Calculations on a surface Ir atom (bonded to H and 9 Ir; 0.1 Å above the adsorbate-free surface's top heavy atom) beside reacted HCl (split into Cl (on Ir) and H (on Ir)) on bare Ir(111) (coverage 0.98 per nm²) with r²SCAN ΔSCF on r²SCAN+rVV10 geometries (remark: other products may be lower) yield an Ir 4f7/2 binding energy (referenced to the Fermi level, calibrated to one measured line) of 60.56 eV, an Ir 4f7/2 CLS relative to the substrate component of -0.25 eV, an initial-state part of BE(Ir 4f7/2) − BE(substrate Ir 4f7/2) of -0.41 eV and a final-state term of ΔE_B(Ir 4f7/2) relative to the substrate peak of 0.16 eV.
With transition-state theory on rev-vdW-DF2//r²SCAN+rVV10, we obtain for the reaction [C5H4N]* + Ru(EtCp)2 → EtCp* + [C5H4N]Ru(EtCp)* (Ru(EtCp)2 = bis(ethylcyclopentadienyl)ruthenium) at a full inhibitor layer of pyridine (bound by pyridine → C5H4N* + ½ H2; 4.5 per nm²) on bare TiN(100) (1.78 nm² cell, gas at 10 Pa) (remark: not checked against measurements; from a constrained structure, not a true saddle; the final products' energy is unknown; with estimated vibrations) a log10 of net reaction events per site per second at 150 °C, disregarding competing reactions of -95.5, a log10 of net reaction events per site per second at 250 °C, disregarding competing reactions of -77.4 and a log10 of net reaction events per site per second at 350 °C, disregarding competing reactions of -65.1.
Calculations on rhodium on a lattice site in diamond-cubic germanium (total spin moment of 0 μB in the +1 charge state and 1 μB in the 0 charge state) with DD-r²SCAN yield a trap level E_t − E_v (+/0) of 0.26 eV and a trap depth E_c − E_t (+/0) of 0.44 eV.
Calculations on an extra Al atom in amorphous SiBCN with 8% H (charge +1, mean over cells) with PBEsol on r²SCAN geometries (remark: not checked against measurements; the glass is a bond-switching model; the guest binds to a flaw of the glass in some cells; a lower path may be missing) yield an energy barrier to migrate 10 Å from the most stable site of 4.56 eV.
Calculations on NaCl-type MgO with 4 Be substituted for Mg per 16 formula units (lowest arrangement found, stress-free, space group Pmn21) with DD-PBE0 on r²SCAN+rVV10 geometries (remark: not checked against measurements) yield a computed electronic band gap of 8.1 eV.
Calculations on Ta2Se8I (I422, tetragonal) (r²SCAN geometry) with r²SCAN with spin–orbit coupling + Boltzmann transport with a constant mean free path (remark: the same calculation in r2SCAN missed its lab check; without dispersion, so weakly bound layers or chains may lie too far apart; the mean Hall coefficient's sign depends on the scattering that is assumed; may not be converged; so anisotropic that a polycrystal's value can lie far from the mean; numerically unsure, as it hardly conducts in one direction) yield an ordinary R_H at 295 K (H ∥ a, low-field limit, negative if electron-like) of 54.2 ×10⁻¹⁰ m³/C, a R_H (ordinary, B → 0, B ∥ c, T = 295 K, negative if electron-like) of 156 ×10⁻¹⁰ m³/C and a low-field ordinary Hall constant at 295 K, averaged over field directions (positive if hole-like) of 88.2 ×10⁻¹⁰ m³/C.
Calculations on (110)-oriented CoAl with Al(N(CH3)2)2Cl adsorbed on its Al/Co-terminated surface with detailed balance with unit sticking on r²SCAN+rVV10//rev-vdW-DF2 (remark: the same calculation in rev-vdW-DF2 missed its lab check on binding energies; the slab's lower magnetic state isn't used) yield a log10 of the desorption rate constant in s⁻¹ at 200 °C of -8.3, a log10 of the desorption rate constant in s⁻¹ at 300 °C of -3.4 and a log10 of the desorption rate constant in s⁻¹ at 400 °C of -0.1.
With ωB97M-V//r²SCAN+rVV10, we obtain for the reaction GeH4 → GeH3* + H* (with the H going to the surface's O, opening one of the surface's Si-O bonds) on dried amorphous SiO2 with 1.4 × 10¹⁴ free OH/cm² and strained, exposed surface Si (1.45 nm² periodic slab model) (remark: r2SCAN+rVV10 missed its lab check on barriers; one patch of a glass that a learned potential made; the slab has a lower form) an activation barrier relative to the adsorbed state of 1.56 eV and an energy of the transition state with respect to the separated reactants of 1.21 eV.
Calculations on the gas-phase abstraction Ni(EtCp)2 + OH → Ni(cyclo[C(CHCH3)CHCHCHCH])(EtCp) + H2O with ωB97X-D3(BJ) yield a r(C–H) of the reacting bond in the first reactant of 1.10 Å, a BO_Mayer(C–H) of the reacting bond in reactant 1 of 0.94, a Ni partial charge in the first reactant (Hirshfeld scheme) of 0.22 e and a Hirshfeld partial charge on C at the reaction center of the first reactant of -0.07 e.
With HSE06 on r²SCAN geometries, we obtain for an O atom (neighbours Ga at 1.84 Å (which has 3 O), Ga at 1.85 Å (4 O), Zn at 2.05 Å (5 O); 3.24 Å from the defect) at an O vacancy (charge +1; the missing O was bonded to 2 Ga and 1 Zn; nearest metals Ga at 1.8 Å, Zn at 2.0 Å, Ga at 2.7 Å, Ga at 3.2 Å and Ga at 3.7 Å) in amorphous GaZnO_x (Ga/Zn = 5/1) (remark: a learned potential made the glass; this form is never the stable one in HSE06) an integrated s spin density within the atom's PAW sphere of 0.005 electrons and a p spin population ρ_p inside the atom's PAW sphere of 0.042 electrons.
Calculations on Al–Cl bond cleavage in adsorbed AlCl on Co(0001), leaving Al* and Cl* with rev-vdW-DF2 (remark: this method missed its lab check) yield a barrier height from the adsorbed reactant to the transition state of 0.70 eV and a TS energy vs. gas-phase reactant of -1.97 eV.
Calculations on Me2AlCl on bare RuAl(110) (molecular adsorption, coverage 1.00 nm⁻²) with r²SCAN+rVV10 (remark: at best metastable, as a reacted form is lower in r2SCAN+rVV10) yield a shortest bond length between adsorbate Al and surface Al of 2.70 Å, a length of the shortest adsorbate-to-surface Al-Ru bond of 2.50 Å, a length of the shortest adsorbate-to-surface Cl-Ru bond of 2.56 Å, a length of the shortest adsorbate-to-surface C-Ru bond of 2.35 Å, a largest adsorption-induced change in Al-C bond length of 0.164 Å and a largest adsorption-induced change in Al-Cl bond length of 0.124 Å.